Calculated properties

ThU2Se3S3 (P-62m) was studied in r²SCAN, where its net moment equals 0.00 μB/atom. NiMnN (#123) was studied in r2SCAN+rVV10, where its largest atomic moment equals 3.00 μB, its magnetisation equals 0.00 T, its size of the spin polarisation at Fermi level equals 0.0 % and its lead of parallel spins over the best other order equals -131 meV per magnetic atom. Cu2ZnB2S5 (P1) was studied in HSE06, where its calculated least direct gap equals 3.14 eV, its density equals 4.07 g/cm³ and its energy above competing phases equals 40 meV/atom. Within r2SCAN+U, ordered Na$_{0.5}$Li$_{0.5}$FeO$_2$ (#74) is found to have a volume of 9.9 Å³/atom. Within r2SCAN+U+rVV10, tungsten triiodide (#193) is found to have a binding energy of chains of 147 meV/Å. lithium iron(III) oxide (#187) was studied in r2SCAN with spin-orbit coupling in second variation, where its anisotropy constant K in r2SCAN equals 0.53 MJ/m³, its anisotropy energy per magnetic atom in r2SCAN equals 0.132 meV and its orbital moment of the most magnetic atom in r2SCAN equals 0.013 μB. Within r²SCAN, double perovskite Ba$_2$YOsO$_6$ is found to have an energy of formation of -2.78 eV/atom. LaMnFeGe$_2$ (#67) was studied in r²SCAN, where its net moment equals 0.00 μB/atom.